DFT results

rhombohedral Pb₂ZrTiO₆ (#160), palladium replacing lead, substitutional site 3a, coordination number 9 with O ligands, mean bond length at the site 2.77 Å / HSE06 (remark: a lower state may be missing) / maximum stable charge state: 2 e / minimum stable charge q_min: -2 e
cubic ordered Mg₀.₁₂₅Zn₀.₈₇₅Se (#216), bromine replacing selenium, ordered-alloy host, Wyckoff position 16e, coordinated by 3 Zn and 1 Mg (mean bond length 2.47 Å) / HSE06 (remark: this method missed its lab check) / maximum stable charge state: 1 e / minimum stable charge q_min: 0.00 e
zinc-blende GaP (F-43m), Au on Ga's site / HSE06 (remark: a further charge may be stable) / maximum stable charge state: 0.00 e / minimum stable charge q_min: -2 e
trigonal Te, interstitial gold atom / r2SCAN+rVV10 with HSE06 band edges (remark: a lower state may be missing; a further charge may be stable; this method missed its lab check) / maximum stable charge state: 1 e / minimum stable charge q_min: 0.00 e
B4C (Cm), interstitial Pd / HSE06 (remark: a lower state may be missing; a charge may not be stable; this method missed its lab check) / maximum stable charge state: 2 e
cubic ordered Ga₀.₈₇₅Al₀.₁₂₅As (#216), tellurium replacing arsenic, site 16e of an ordered alloy, 4 Ga neighbours, ⟨d⟩ = 2.46 Å / r2SCAN with HSE06 band edges (remark: a further charge may be stable; this method missed its lab check) / maximum stable charge state: 1 e / minimum stable charge q_min: 0.00 e
cubic ordered ZnSe₀.₂₅S₀.₇₅ (#215), gadolinium replacing zinc, ordered alloy / HSE06 (remark: this method missed its lab check) / maximum stable charge state: 1 e / minimum stable charge q_min: 0.00 e
cubic SrTiO3 (Pm-3m), Ga on Ti's site / HSE06 (remark: not checked against measurements) / maximum stable charge state: 1 e / minimum stable charge q_min: -1 e
orthorhombic ordered Mg₀.₅Zn₀.₅O (#26), lead replacing magnesium, ordered alloy / HSE06 (remark: a further charge may be stable) / maximum stable charge state: 2 e / minimum stable charge q_min: 0.00 e
cubic ordered Mg₀.₇₅Cd₀.₂₅Te (#215), nitrogen replacing tellurium, ordered alloy / r2SCAN+rVV10 with HSE06 band edges (remark: a further charge may be stable; this method missed its lab check) / maximum stable charge state: 0.00 e / minimum stable charge q_min: -1 e
B-Nb₂O₅ (#15), cadmium replacing niobium / HSE06 / maximum stable charge state: 3 e / minimum stable charge q_min: -3 e
tetragonal HfSiO₄ (#141), interstitial cobalt atom / r2SCAN with HSE06 band edges (remark: a lower state may be missing; a further charge may be stable) / maximum stable charge state: 3 e / minimum stable charge q_min: -3 e
inverse spinel Zn₂SnO₄ (#91), arsenic replacing tin / DD-RSH-CAM (remark: a lower state may be missing; a further charge may be stable; this method missed its lab check) / maximum stable charge state: 1 e / minimum stable charge q_min: -1 e
YAG (Y₃Al₅O₁₂), potassium replacing yttrium / HSE06 (remark: a further charge may be stable) / maximum stable charge state: 1 e / minimum stable charge q_min: -2 e
GaSb, strontium replacing gallium / DD-RSH-CAM (remark: this method missed its lab check) / maximum stable charge state: 1 e / minimum stable charge q_min: -1 e
monoclinic ordered In₀.₁₂₅Al₀.₈₇₅N (#8), boron replacing indium, ordered alloy / DD-RSH-CAM / maximum stable charge state: 1 e
zinc blende ZnS, interstitial ruthenium atom / HSE06 (remark: a lower state may be missing; this method missed its lab check) / maximum stable charge state: 2 e
monoclinic As₂Se₃ (#12), interstitial cobalt atom / DD-RSH-CAM (remark: a lower state may be missing; a further charge may be stable; this method missed its lab check) / maximum stable charge state: 2 e / minimum stable charge q_min: 0.00 e
rhombohedral Sb₂Te₃ (#166), interstitial tungsten atom / DD-RSH-CAM (remark: a lower state may be missing; a charge may not be stable; this method missed its lab check) / maximum stable charge state: 2 e / minimum stable charge q_min: 0.00 e
cubic ordered In₀.₂₅Al₀.₇₅P (#215), sodium replacing aluminum, ordered alloy / r2SCAN with HSE06 band edges / maximum stable charge state: 1 e / minimum stable charge q_min: -2 e
zircon-type ZrSiO₄, interstitial fluorine atom / DD-RSH-CAM (remark: a lower state may be missing; a further charge may be stable; this method missed its lab check) / maximum stable charge state: 1 e / minimum stable charge q_min: -1 e
tetragonal ordered Ga₀.₅Al₀.₅Sb (#115), beryllium replacing aluminum, ordered alloy / r2SCAN+rVV10 with HSE06 band edges (remark: this method missed its lab check) / maximum stable charge state: 0.00 e / minimum stable charge q_min: -1 e
1T-HfS2 (P-3m1), Sr on Hf's site / HSE06 / maximum stable charge state: 2 e / minimum stable charge q_min: -2 e
tetragonal ordered In₀.₅Al₀.₅P (#115), bromine replacing phosphorus / HSE06 (remark: a further charge may be stable) / maximum stable charge state: 2 e / minimum stable charge q_min: 0.00 e